[scalar-relativistic MP2] an isolated pair of neutral Fe and Hf atoms, lowest electronic state found, head-on collision, by centre-of-mass energy (remark: not checked against measurements; lacks spin-orbit coupling, which matters here; less sure, as one determinant describes the pair poorly; far from CCSD(T), as second order isn't enough): closest-approach distance at 1 eV = 1.441 angstrom, closest-approach distance at 3 eV = 1.419 angstrom, closest-approach distance at 10 eV = 1.341 angstrom, closest-approach distance at 30 eV = 1.213 angstrom
[scalar-relativistic ωB97M-V] pair of neutral N and Nb atoms in vacuum, lowest electronic state found, head-on collision, vs. center-of-mass energy (remark: not checked against measurements): closest-approach distance at 1 eV = 1.268 angstrom, closest-approach distance at 3 eV = 1.233 angstrom, closest-approach distance at 10 eV = 1.146 angstrom, closest-approach distance at 30 eV = 1.010 angstrom, closest-approach distance at 100 eV = 0.820 angstrom, closest-approach distance at 300 eV = 0.627 angstrom
[scalar-relativistic Hartree-Fock] pair of neutral Sr and Cs atoms in vacuum, lowest electronic state found, head-on collision, vs. center-of-mass energy (remark: not checked against measurements): closest-approach distance at 1000 eV = 0.708 angstrom, closest-approach distance at 3000 eV = 0.499 angstrom
[scalar-relativistic PBE0] pair of neutral Mn and Xe atoms in vacuum, lowest electronic state found, head-on collision, vs. center-of-mass energy (remark: not checked against measurements): closest-approach distance at 1000 eV = 0.620 angstrom, closest-approach distance at 3000 eV = 0.4438 angstrom
[scalar-relativistic MP2] an isolated pair of neutral Na and Os atoms, lowest electronic state found, head-on collision, by centre-of-mass energy (remark: not checked against measurements): closest-approach distance at 300 eV = 0.752 angstrom, closest-approach distance at 1000 eV = 0.533 angstrom
[scalar-relativistic PBE0] pair of neutral V and Te atoms in vacuum, lowest electronic state found, head-on collision, vs. center-of-mass energy (remark: not checked against measurements): closest-approach distance at 1000 eV = 0.612 angstrom, closest-approach distance at 3000 eV = 0.4304 angstrom
[scalar-relativistic MP2] pair of neutral Cl and Nb atoms in vacuum, lowest electronic state found, head-on collision, vs. center-of-mass energy (remark: not checked against measurements; less sure, as one determinant describes the pair poorly): closest-approach distance at 1 eV = 1.711 angstrom, closest-approach distance at 3 eV = 1.649 angstrom, closest-approach distance at 10 eV = 1.504 angstrom
[scalar-relativistic Hartree-Fock] pair of neutral B and Cl atoms in vacuum, lowest electronic state found, head-on collision, vs. center-of-mass energy (remark: not checked against measurements): closest-approach distance at 1000 eV = 0.290 angstrom, closest-approach distance at 3000 eV = 0.1619 angstrom
[scalar-relativistic LDA] an isolated pair of neutral Ge and Ag atoms, lowest electronic state found, head-on collision, by centre-of-mass energy (remark: not checked against measurements): closest-approach distance at 1000 eV = 0.630 angstrom, closest-approach distance at 3000 eV = 0.4559 angstrom
[scalar-relativistic PBE0] pair of neutral Cu and Pb atoms in vacuum, lowest electronic state found, head-on collision, vs. center-of-mass energy (remark: not checked against measurements; lacks spin-orbit coupling, which matters here): closest-approach distance at 1 eV = 1.928 angstrom, closest-approach distance at 3 eV = 1.825 angstrom, closest-approach distance at 10 eV = 1.635 angstrom, closest-approach distance at 30 eV = 1.408 angstrom, closest-approach distance at 100 eV = 1.148 angstrom, closest-approach distance at 300 eV = 0.910 angstrom
[scalar-relativistic r2SCAN] pair of neutral K and Tc atoms in vacuum, lowest electronic state found, head-on collision, vs. center-of-mass energy (remark: not checked against measurements; r2SCAN's free Tc atom has a configuration that isn't the lowest in CCSD(T)): closest-approach distance at 1 eV = 2.152 angstrom, closest-approach distance at 3 eV = 1.879 angstrom, closest-approach distance at 10 eV = 1.584 angstrom, closest-approach distance at 30 eV = 1.327 angstrom, closest-approach distance at 100 eV = 1.038 angstrom, closest-approach distance at 300 eV = 0.805 angstrom
[scalar-relativistic CCSD(T)] pair of neutral Ni and Tc atoms in vacuum, lowest electronic state found, head-on collision, vs. center-of-mass energy (remark: not checked against measurements): closest-approach distance at 1000 eV = 0.603 angstrom, closest-approach distance at 3000 eV = 0.4268 angstrom
[scalar-relativistic LDA] an isolated pair of neutral Li and Re atoms, lowest electronic state found, head-on collision, by centre-of-mass energy (remark: not checked against measurements): closest-approach distance at 300 eV = 0.533 angstrom, closest-approach distance at 1000 eV = 0.3498 angstrom, closest-approach distance at 3000 eV = 0.2198 angstrom
[scalar-relativistic Hartree-Fock] an isolated pair of neutral Sc and Bi atoms, lowest electronic state found, head-on collision, by centre-of-mass energy (remark: not checked against measurements): closest-approach distance at 300 eV = 0.908 angstrom, closest-approach distance at 1000 eV = 0.654 angstrom, closest-approach distance at 3000 eV = 0.4617 angstrom
[scalar-relativistic MP2] pair of neutral Cr and Pt atoms in vacuum, lowest electronic state found, head-on collision, vs. center-of-mass energy (remark: not checked against measurements): closest-approach distance at 300 eV = 0.856 angstrom, closest-approach distance at 1000 eV = 0.643 angstrom, closest-approach distance at 3000 eV = 0.463 angstrom
[scalar-relativistic Hartree-Fock] an isolated pair of neutral Sc and As atoms, lowest electronic state found, head-on collision, by centre-of-mass energy (remark: not checked against measurements): closest-approach distance at 1 eV = 2.127 angstrom, closest-approach distance at 3 eV = 1.907 angstrom, closest-approach distance at 10 eV = 1.617 angstrom, closest-approach distance at 30 eV = 1.336 angstrom, closest-approach distance at 100 eV = 1.037 angstrom, closest-approach distance at 300 eV = 0.773 angstrom
[scalar-relativistic CCSD(T)] pair of neutral He and Na atoms in vacuum, lowest electronic state found, head-on collision, vs. center-of-mass energy (remark: not checked against measurements): closest-approach distance at 1 eV = 1.580 angstrom, closest-approach distance at 3 eV = 1.289 angstrom, closest-approach distance at 10 eV = 1.008 angstrom, closest-approach distance at 30 eV = 0.756 angstrom, closest-approach distance at 100 eV = 0.4537 angstrom, closest-approach distance at 300 eV = 0.2723 angstrom
[scalar-relativistic PBE0] pair of neutral La and Ir atoms in vacuum, lowest electronic state found, head-on collision, vs. center-of-mass energy (remark: not checked against measurements): closest-approach distance at 1000 eV = 0.769 angstrom, closest-approach distance at 3000 eV = 0.569 angstrom
[scalar-relativistic ωB97M-V] pair of neutral Cl and Se atoms in vacuum, lowest electronic state found, head-on collision, vs. center-of-mass energy (remark: not checked against measurements): closest-approach distance at 1000 eV = 0.521 angstrom, closest-approach distance at 3000 eV = 0.3463 angstrom
[scalar-relativistic MP2] isolated system of two neutral copper atoms, lowest electronic state found, head-on collision, vs. center-of-mass energy (remark: not checked against measurements; less sure, as one determinant describes the pair poorly): closest-approach distance at 30 eV = 1.223 angstrom
[scalar-relativistic r2SCAN] pair of neutral Nb and In atoms in vacuum, lowest electronic state found, head-on collision, vs. center-of-mass energy (remark: not checked against measurements): closest-approach distance at 1000 eV = 0.698 angstrom, closest-approach distance at 3000 eV = 0.4943 angstrom
[scalar-relativistic MP2] an isolated pair of neutral Mn and Sb atoms, lowest electronic state found, head-on collision, by centre-of-mass energy (remark: not checked against measurements): closest-approach distance at 1 eV = 2.132 angstrom, closest-approach distance at 3 eV = 1.949 angstrom, closest-approach distance at 10 eV = 1.682 angstrom, closest-approach distance at 30 eV = 1.410 angstrom, closest-approach distance at 100 eV = 1.117 angstrom, closest-approach distance at 300 eV = 0.861 angstrom
[scalar-relativistic CCSD(T)] an isolated pair of neutral Li and Ni atoms, lowest electronic state found, head-on collision, by centre-of-mass energy (remark: not checked against measurements; less sure, as one determinant describes the pair poorly): closest-approach distance at 3 eV = 1.295 angstrom, closest-approach distance at 10 eV = 1.031 angstrom
[scalar-relativistic LDA] pair of neutral B and Na atoms in vacuum, lowest electronic state found, head-on collision, vs. center-of-mass energy (remark: not checked against measurements): closest-approach distance at 1000 eV = 0.2338 angstrom, closest-approach distance at 3000 eV = 0.1267 angstrom
[scalar-relativistic PBE0] pair of neutral N and Sb atoms in vacuum, lowest electronic state found, head-on collision, vs. center-of-mass energy (remark: not checked against measurements): closest-approach distance at 1000 eV = 0.4524 angstrom, closest-approach distance at 3000 eV = 0.2889 angstrom
[scalar-relativistic LDA] pair of neutral Ca and Mo atoms in vacuum, lowest electronic state found, head-on collision, vs. center-of-mass energy (remark: not checked against measurements): closest-approach distance at 1000 eV = 0.569 angstrom, closest-approach distance at 3000 eV = 0.3901 angstrom
[scalar-relativistic Hartree-Fock] pair of neutral F and K atoms in vacuum, lowest electronic state found, head-on collision, vs. center-of-mass energy (remark: not checked against measurements): closest-approach distance at 1 eV = 1.589 angstrom, closest-approach distance at 3 eV = 1.503 angstrom, closest-approach distance at 10 eV = 1.311 angstrom, closest-approach distance at 30 eV = 1.036 angstrom, closest-approach distance at 100 eV = 0.772 angstrom, closest-approach distance at 300 eV = 0.576 angstrom
[scalar-relativistic PBE0] an isolated pair of neutral Ca and In atoms, lowest electronic state found, head-on collision, by centre-of-mass energy (remark: not checked against measurements): closest-approach distance at 1000 eV = 0.600 angstrom, closest-approach distance at 3000 eV = 0.4081 angstrom
[scalar-relativistic ωB97M-V] pair of neutral Ag and W atoms in vacuum, lowest electronic state found, head-on collision, vs. center-of-mass energy (remark: not checked against measurements): closest-approach distance at 300 eV = 0.962 angstrom, closest-approach distance at 1000 eV = 0.730 angstrom, closest-approach distance at 3000 eV = 0.537 angstrom
[scalar-relativistic LDA] pair of neutral C and O atoms in vacuum, lowest electronic state found, head-on collision, vs. center-of-mass energy (remark: not checked against measurements): closest-approach distance at 1 eV = 0.809 angstrom, closest-approach distance at 3 eV = 0.794 angstrom, closest-approach distance at 10 eV = 0.751 angstrom, closest-approach distance at 30 eV = 0.673 angstrom, closest-approach distance at 100 eV = 0.539 angstrom, closest-approach distance at 300 eV = 0.3803 angstrom
[scalar-relativistic r2SCAN] an isolated pair of neutral Co atoms, lowest electronic state found, head-on collision, by centre-of-mass energy (remark: not checked against measurements): closest-approach distance at 1000 eV = 0.520 angstrom, closest-approach distance at 3000 eV = 0.3694 angstrom
[scalar-relativistic ωB97M-V] pair of neutral Mg and Nb atoms in vacuum, lowest electronic state found, head-on collision, vs. center-of-mass energy (remark: not checked against measurements): closest-approach distance at 1 eV = 2.157 angstrom, closest-approach distance at 3 eV = 1.922 angstrom, closest-approach distance at 10 eV = 1.598 angstrom, closest-approach distance at 30 eV = 1.300 angstrom, closest-approach distance at 100 eV = 0.993 angstrom, closest-approach distance at 300 eV = 0.719 angstrom